compound, system, functional, normal kinetic energy of the P atom at 6.54 fs [eV], normal kinetic energy of the P atom at 13.72 fs [eV], normal kinetic energy of the P atom at 21.58 fs [eV], normal kinetic energy of the P atom at 30 fs [eV], normal kinetic energy of the P atom at 41.14 fs [eV], normal kinetic energy of the P atom at 52.16 fs [eV]
bare GaP(110), "recoil ejection of P from the surface, kick along the outward normal to the P atom, which has 4 P-Ga bonds to the surface and lies 2.13 Å below the highest atom, 1.25 nm² cell at 0 K, one trajectory after a recoil of 11.29 eV", r2SCAN molecular dynamics, 10.05, 7.46, 5.60, 4.25, 3.11, 2.69